DFT results

compound, symmetry, case, functional, remark, result
Ni3Sn-type Ni3In, -, "antimony dopant on an indium site, substituted fraction x = 1/6", HSE03, doubtful, net spin moment of the cell 9.117 μB
Al2O3, Pm, "Cl substituting for O (site 8 of 9), 1 in 18", PBEsol, -, net spin moment of the cell 1 μB; largest spin moment on one atom 0.108 μB
TiS2I2, -, "chlorine dopant on a sulfur site (site 1 of 2) in a sheet, substituted fraction x = 1/12", r2SCAN+D3(BJ), -, net spin moment of the cell 1 μB; largest spin moment on one atom 0.347 μB
orthorhombic SrMg2CrN4, No. 31, "oxygen dopant on a nitrogen site (site 1 of 3), substituted fraction x = 1/16", PBEsol, -, net spin moment of the cell 1 μB; largest spin moment on one atom 0.581 μB
orthorhombic Ni3Cu3Sn2, No. 47, "cobalt dopant on a copper site (next to 2 Cu, 6 Ni and 4 Sn), substituted fraction x = 1/12", r²SCAN, doubtful, net spin moment of the cell 1.925 μB; largest spin moment on one atom 1.565 μB
rhombohedral Sc3MoO6, No. 148, "lanthanum dopant on a scandium site, substituted fraction x = 1/12", r2SCAN+D3(BJ)-ATM, -, net spin moment of the cell 12 μB; largest spin moment on one atom 1.864 μB
monoclinic MgZn5SSe5, No. 6, "neutral zinc vacancy (site 1 of 5), periodic cell with 24 atoms", LDA, doubtful, net spin moment of the cell 0.046 μB
Al2Te2ClBr, Cm, "neutral Cl vacancy, 36-atom cell", r²SCAN, -, net spin moment of the cell 1 μB; largest spin moment on one atom 0.197 μB
trigonal K3NaFe2O8, No. 164, "osmium dopant on an iron site, substituted fraction x = 1/4", PBEsol+SOC, "doubtful: the moment doesn't fit the electron count, so bands are partly filled on this k-mesh", "net spin moment of the cell 7.475 μB; largest spin moment on one atom 1.230 μB; largest orbital moment on one atom, in size 0.173 μB"
orthorhombic Ta2O5, No. 59, "rhodium dopant on a tantalum site, x_Rh = 25%", PBEsol, doubtful, net spin moment of the cell 0.111 μB; largest spin moment on one atom 0.089 μB
monoclinic In2Ga5P7, No. 8, "hafnium dopant on an indium site (site 2 of 2), substituted fraction x = 1/4", HISS, doubtful, net spin moment of the cell 0.500 μB; largest spin moment on one atom 0.145 μB
trigonal RbCoO6I, No. 149, "neutral oxygen interstitial, periodic cell with 27 atoms", HSE12s, -, net spin moment of the cell 3 μB; largest spin moment on one atom 1.139 μB
orthorhombic Ag2CdSiS4, No. 31, "thallium dopant on a cadmium site, substituted fraction x = 1/4", r²SCAN, -, net spin moment of the cell 1 μB; largest spin moment on one atom 0.182 μB
tetragonal CaCu2O4, No. 88, "zinc dopant on a copper site, substituted fraction x = 1/8", PBEsol, -, net spin moment of the cell 0.998 μB; largest spin moment on one atom 0.153 μB
triclinic HfAt4, No. 2, "vanadium dopant on a hafnium site, substituted fraction x = 1/6", HISS, -, net spin moment of the cell 1 μB; largest spin moment on one atom 2.171 μB
quadruple perovskite CaCu3Mn4O12, Im-3, "neutral Ca-on-Cu antisite, 40-atom cell", N12, -, net spin moment of the cell 19 μB; largest spin moment on one atom 2.427 μB
rhombohedral CaLa2ZrO6, No. 146, "cerium dopant on a lanthanum site (site 2 of 2), substituted fraction x = 1/6", TASK, -, net spin moment of the cell 1 μB; largest spin moment on one atom 0.986 μB
monoclinic WO3, No. 14, "strontium dopant on a tungsten site (site 2 of 2), substituted fraction x = 1/8", r²SCAN, -, net spin moment of the cell 2 μB; largest spin moment on one atom 1.086 μB
rutile NiF2, -, "oxygen dopant on a fluorine site, substituted fraction x = 1/16", PBEsol, -, net spin moment of the cell 1 μB; largest spin moment on one atom 1.663 μB
tetragonal AgInS2, -, "bismuth dopant on a sulfur site, substituted fraction x = 1/16", mTASK, -, net spin moment of the cell 1 μB; largest spin moment on one atom 0.370 μB
cubic Mg3N2, No. 206, "manganese dopant on a magnesium site, substituted fraction x = 1/24", r2SCAN+rVV10, -, net spin moment of the cell 5 μB; largest spin moment on one atom 3.962 μB
tetragonal TiCo5Al4, No. 123, "neutral aluminum antisite on the titanium site, periodic cell with 40 atoms", PBEsol, doubtful, net spin moment of the cell 0.852 μB
hexagonal Ba4OBr6, No. 186, "cesium dopant on a barium site (10-fold site), substituted fraction x = 1/16", r²SCAN, -, net spin moment of the cell 1 μB; largest spin moment on one atom 0.889 μB
orthorhombic GeS2, No. 43, "iridium dopant on a germanium site (site 1 of 2), x_Ir = 16.7%", r²SCAN, -, net spin moment of the cell 1 μB; largest spin moment on one atom 0.388 μB